r2SCAN gives Y6PtO12 (R-3) a 1D u_rms(Y) at 298 K of 0.068 Å, a 1D u_rms(Pt) at 298 K of 0.054 Å and a 1D u_rms(O) at 298 K of 0.081 Å. r2SCAN predicts that tugtupite (Na₄BeAlSi₄O₁₂Cl) (at a temperature of 600 K) has a cutoff frequency for 50% of the phonon heat transport of 58 1/cm and a cutoff frequency for 90% of the phonon heat transport of 426 1/cm. HSE06 + SOC gives p-type conduction in Ag₂SnTeS₂ (Cmc2₁) a thermoelectric power at room temperature and a carrier density of 1e+18 cm⁻³ of 493 μV/K, a thermoelectric power at room temperature and a carrier density of 1e+19 cm⁻³ of 304 μV/K, a thermoelectric power at room temperature and a carrier density of 1e+20 cm⁻³ of 151 μV/K and a thermoelectric power at room temperature and a carrier density of 1e+21 cm⁻³ of 50 μV/K. r2SCAN + SOC gives p-type conduction in NaTaN₂ (R3̄m) a peak relaxation-time-normalized power factor at room temperature with S at least 100 μV K⁻¹ in absolute value of 9.4 ×10¹⁰ W/(m K² s). r2SCAN gives Li₈N₂Te (I4₁md) a largest linear electro-optic coefficient of 0.47 pm/V, a maximum electro-optic figure of merit n³r of 6.06 pm/V and a maximum electro-optic figure of merit n³r/ε (ε along the field) of 0.41 pm/V. r2SCAN+rVV10 gives In₈As₇P (F4̄3m) (at a temperature of 300 K) a lattice thermal conductivity κ_L of 26 W m-1 K-1, an isotope-pure lattice thermal conductivity (LTC) of 26 W m-1 K-1, a lattice thermal conductivity at a grain size of 100 nm of 6.4 W m-1 K-1, a lattice thermal diffusivity of 18 mm²/s, a volumetric heat capacity at constant volume of 1.41 MJ/(m³ K) and a specific-heat-weighted anharmonic phonon linewidth in percent of frequency of 0.93. HSE06 + SOC gives p-type conduction in LiSrTa₂O₆(OH) (Ama2) a thermoelectric power at room temperature and a carrier density of 1e+18 cm⁻³ of 639 μV/K, a thermoelectric power at room temperature and a carrier density of 1e+19 cm⁻³ of 441 μV/K, a thermoelectric power at room temperature and a carrier density of 1e+20 cm⁻³ of 251 μV/K and a thermoelectric power at room temperature and a carrier density of 1e+21 cm⁻³ of 106 μV/K. r2SCAN gives PdPtF6 (P21/c) (at 300 K) a lattice thermal conductivity κ_L of 7.6 W m-1 K-1, an isotope-pure lattice thermal conductivity (LTC) of 7.6 W m-1 K-1, a lattice thermal conductivity at a grain size of 100 nm of 5.5 W m-1 K-1, a lattice thermal diffusivity of 3.0 mm²/s, a volumetric heat capacity at constant volume of 2.53 MJ/(m³ K) and a specific-heat-weighted anharmonic phonon linewidth in percent of frequency of 3.5. r2SCAN gives Nb 3d in BaNb₂O₆ (Pbam) (reference: niobium, in space group 229) a BE relative to the VBM of 204.87 eV, a core-level shift of 2.57 eV, an initial-state contribution to the binding energy shift of 0.80 eV and a relaxation contribution to the binding energy shift of 1.78 eV. r2SCAN gives BaCu₂Ga (R3̄m) a SC gap of 0.13 meV, a λ_L of 47 nm, a ξ of 750 nm, a phonon-enhanced Sommerfeld coefficient of 6.3 mJ/(K² mol of formula units), a sum of the spin-up and spin-down DOS at the Fermi energy of 0.44 per eV per atom and a plasma frequency of 5.2 eV. r2SCAN gives La₄Bi₂O₉ (P1) (remark: signs depend on the cell's orientation) an electro-optic tensor element r33 of -2.43 pm/V, an electro-optic tensor element r12 of -2.26 pm/V, an electro-optic tensor element r62 of -2.19 pm/V, an electro-optic tensor element r63 of 1.40 pm/V, an electro-optic tensor element r43 of 1.18 pm/V and an electro-optic tensor element r31 of -1.02 pm/V. r2SCAN predicts that ScOF (P2₁/c) has a computed smallest direct band-gap energy E_g,dir of 5.23 eV. HSE06 + SOC predicts that p-type conduction in YBiO₄ (C2/c) has a thermoelectric power at 600 K and a carrier density of 1e+18 cm⁻³ of 786 μV/K, a thermoelectric power at 600 K and a carrier density of 1e+19 cm⁻³ of 587 μV/K, a thermoelectric power at 600 K and a carrier density of 1e+20 cm⁻³ of 390 μV/K and a thermoelectric power at 600 K and a carrier density of 1e+21 cm⁻³ of 206 μV/K. r2SCAN gives Ca₂Pd₂Ag (Immm) an a-axis resistivity at room temperature of 6.8 uOhm cm, a 300 K resistivity in the b direction of 5.9 uOhm cm and an electrical resistivity along the c axis at room temperature of 9.7 uOhm cm. HSE06 + SOC gives conduction electrons in Ba₂ZnN₂ (I4/mmm) a maximum power factor divided by relaxation time at room temperature of 8.8 ×10¹⁰ W/(m K² s), a maximum power factor divided by relaxation time at 600 K of 25 ×10¹⁰ W/(m K² s) and a maximum power factor divided by relaxation time at 900 K of 44 ×10¹⁰ W/(m K² s). r2SCAN+U gives Fe₃Ge₂O₈ (P2₁/c) (at a temperature of 300 K) a third-order force as a percentage of the second-order force for classical thermal displacements of 16, a percent of heat-carrying phonon scattering due to four-phonon processes of 3 and a Wigner coherence term as a percentage of total κ_L of 9. r2SCAN + SOC gives CaB₂C₂ (I4/mcm) (remark: The undoped crystal's own electrons and holes change the coefficient by 10 μV/K or more up to 10¹⁸ per cm³ at 600 K and up to 10¹⁹ at 900 K, and the second set's often at heavier doping and lower temperature too. Those values hang on the gap, and on giving electrons and holes the same relaxation time. r2SCAN usually makes a gap too narrow. HSE06 gives these bands a gap of 0.98 eV) an undoped Seebeck coefficient at 600 K of 38 μV/K and an undoped Seebeck coefficient at 900 K of 6 μV/K. r2SCAN predicts that Al₄CO₄ (Cmc2₁) has an rms vibrational amplitude of Al in the a direction at 298 K of 0.060 Å, an rms displacement of Al along the b axis at 298 K of 0.067 Å, a r.m.s. amplitude of thermal vibration of Al along the c-axis at T = 298 K of 0.064 Å, an rms vibrational amplitude of C in the a direction at 298 K of 0.063 Å, an rms displacement of C along the b axis at 298 K of 0.071 Å and a r.m.s. amplitude of thermal vibration of C along the c-axis at T = 298 K of 0.064 Å. r2SCAN gives SrCaLaBiO₆ (Pc) (at a temperature of 300 K) a third-order force as a percentage of the second-order force for classical thermal displacements of 16, a percent of heat-carrying phonon scattering due to four-phonon processes of 15 and a Wigner coherence term as a percentage of total κ_L of 15. r2SCAN predicts that Zn2Si2SbAs3 (C2) (remark: signs depend on the cell's orientation) has an electro-optic tensor element r32 of 2.35 pm/V, an electro-optic tensor element r43 of 2.20 pm/V, an electro-optic tensor element r41 of 2.02 pm/V, an electro-optic tensor element r52 of 1.77 pm/V, an electro-optic tensor element r63 of 1.73 pm/V and an electro-optic tensor element r61 of -1.73 pm/V. r2SCAN predicts that trigonal DyH₃ (remark: has imaginary modes) has a largest imaginary phonon frequency of -224 1/cm. r2SCAN + SOC predicts that p-type conduction in tetragonal Cu₂S (remark: The undoped crystal's own electrons and holes change the coefficient by 10 μV/K or more up to 10¹⁹ per cm³ at 900 K, and the second set's often at heavier doping and lower temperature too. Those values, of which some even have their sign reversed, hang on the gap, and on giving electrons and holes the same relaxation time. r2SCAN usually makes a gap too narrow. HSE06 gives these bands a gap of 1.73 eV) has a maximum power factor divided by relaxation time at room temperature of 21 ×10¹⁰ W/(m K² s), a maximum power factor divided by relaxation time at 600 K of 44 ×10¹⁰ W/(m K² s) and a maximum power factor divided by relaxation time at 900 K of 57 ×10¹⁰ W/(m K² s). PBEsol + SOC gives WGe2 (I4/mmm) a temperature coefficient of resistance (TCR) at room temperature of 0.36 % per K, a 77 K resistivity of 5.3 uOhm cm, a 8 nm wire resistivity at room temperature along the best of three axes of 36 uOhm cm, a 300 K current-weighted mean free path of conduction electrons of 8.1 nm, a Drude relaxation time at room temperature of 12 fs and an electronic thermal conductivity from the Wiedemann–Franz law at room temperature of 21 W m-1 K-1. r2SCAN predicts that Zn₂SiSe₄ (I4̄2m) (at a temperature of 600 K) has a phonon frequency below which 50% of the heat is carried for a grain size of 100 nm of 48 1/cm and a phonon frequency below which 90% of the heat is carried for a grain size of 100 nm of 86 1/cm. r2SCAN gives Ag₂AlBO₄ (I4̄) (at a temperature of 300 K) a cutoff frequency for 50% of the phonon heat transport of 63 1/cm and a cutoff frequency for 90% of the phonon heat transport of 366 1/cm. r2SCAN predicts that rhombohedral AgTaO₃ (R3c) (remark: without LO-TO splitting) has a highest-frequency Γ mode without LO–TO splitting of 927 1/cm. r2SCAN predicts that ThV2O7·2H2O (P-1) has a maximum polar-mode LO frequency ω_LO of 3707 1/cm. r2SCAN predicts that Cu₃P₁₁ (Cm) has a frequency ω of the strongest infrared-active mode of 244 1/cm, an intensity of the strongest infrared line of 79.2 km/mol, a ΣI_IR of 424 km/mol and a maximum polar-mode LO frequency ω_LO of 498 1/cm. r2SCAN + SOC gives p-type conduction in BaCuGaF₆ (C2) (remark: The holes are so heavy that they may hop rather than move in bands, which the calculation assumes) a thermoelectric power at 600 K and a carrier density of 1e+18 cm⁻³ of 810 μV/K, a thermoelectric power at 600 K and a carrier density of 1e+19 cm⁻³ of 612 μV/K, a thermoelectric power at 600 K and a carrier density of 1e+20 cm⁻³ of 413 μV/K and a thermoelectric power at 600 K and a carrier density of 1e+21 cm⁻³ of 210 μV/K. r2SCAN gives YCoSi₂ (Cmcm) a plasma frequency of 4.7 eV, a r.m.s. band velocity at the Fermi level of 0.57 ×10⁶ m/s, a sum of the spin-up and spin-down DOS at the Fermi energy of 0.42 per eV per atom, an electron–phonon coupling constant λ of 0.48, a transport EPC parameter of 0.49 and a λ_tr-weighted median phonon energy of 18 meV. r2SCAN and r2SCAN+rVV10 predicts that defect chalcopyrite CdAl₂Te₄ (I4̄) (remark: signs depend on the cell's orientation) has an electronic part of the linear electro-optic coefficient r41 of -3.22 pm/V, an electronic part of the linear electro-optic coefficient r63 of -3.20 pm/V, an electronic part of the linear electro-optic coefficient r51 of 0.72 pm/V and an electronic part of the linear electro-optic coefficient r13 of 0.72 pm/V. r2SCAN predicts that BeCdSi₂As₄ (I4̄) (at a temperature of 300 K) has a median mean free path of heat carriers of 290 nm, a κ-weighted median phonon speed of 2.5 km s⁻¹ and a median phonon scattering time for heat-carrying modes of 100 ps.